DFT results

crystal	space group	method	remark	compression modulus [GPa]
rhombohedral PbGe4SSe4	R3m, No. 160	DFT-r2SCAN	-	34
cubic AlVO4	F-43m, No. 216	DFT-PBEsol	-	99
TaAgCo2	P4/mmm	DFT-PBEsol	-	197
trigonal Co2Zn2Ge	P-3m1, No. 164	SevenNet-0 (machine-learned potential)	-	110
tetragonal In5AlAs6	P-4m2, No. 115	PET-OMat-S (machine-learned potential)	-	51
orthorhombic CoAl3	Cmcm, No. 63	EAM (force field)	-	96
tetragonal TaCu2Al3	P4/mmm, No. 123	vdW-DF2	-	111
orthorhombic Al3NP2	Imm2, No. 44	PET-OMAD-S (machine-learned potential)	-	106
monoclinic Rb2Li2Cd2SeS3	C2, No. 5	DFT-PBEsol	-	26
hexagonal Ca3BAsO3	P63/mmc, No. 194	MACE-MPA-0+D3(BJ) (machine-learned potential)	-	70
Ge2SSe3	Cm	SevenNet-l3i5+D3(BJ) (machine-learned potential)	doubtful: it relaxed to a cell whose proportions differ from the given one's by over 8%	15
In3Al3As4Sb2	Cm	DFT-PBEsol	-	57
Sc3YAl2N6	P-3m1	DFT-PBEsol	-	213
rhombohedral Pt3STe4Se	R3, No. 146	rVV10	-	54
rhombohedral Y2ZrN2	R-3m, No. 166	rVV10	-	115
CaAgPO4	I-4	DFT-r2SCAN	-	60
tetragonal YAg5Sb	P4/mmm, No. 123	DFT-HSE06	doubtful: it relaxed to a cell whose proportions differ from the given one's by over 8%	65
monoclinic Li2LaYSe4	P2/m, No. 10	MACE-MPA-0 (machine-learned potential)	-	38
rhombohedral LaYGeSe	R3m, No. 160	DFT-PBEsol	-	68
TaPt	Pmma	DFT-PBEsol	-	270
hexagonal Zr4CuGaC2	P-6m2, No. 187	DFT-PBEsol	-	140
Sn4S6SeTe	R3m	PET-OMat-S (machine-learned potential)	-	35
orthorhombic CdHg2S2Se	Cmc21, No. 36	PET-OMAD-S (machine-learned potential)	-	56
hexagonal Ti2AgPdGa2	P-6m2, No. 187	PET-OMAD-S (machine-learned potential)	-	130
rhombohedral Hg3Zn2Te5	R3m, No. 160	DFT-PBEsol	-	44
cubic RuCuAl6	Fm-3m, No. 225	PET-OMAD-S (machine-learned potential)	-	129
monoclinic BiSb3S4Te2	Pm, No. 6	rVV10	-	32
ZrNiCdAl	P-6m2	SevenNet-0 (machine-learned potential)	-	97
rhombohedral Al5As4Sb	R3m, No. 160	DFT-PBEsol	-	67
WTaAl2	Cmmm	SevenNet-0 (machine-learned potential)	doubtful: it relaxed to a cell whose proportions differ from the given one's by over 8%	194
triclinic Na2BeGeSeS3	P1, No. 1	PET-MAD-S 1.6 (machine-learned potential)	-	38
monoclinic Mg3CdO4	C2/m, No. 12	DFT-PBEsol	-	151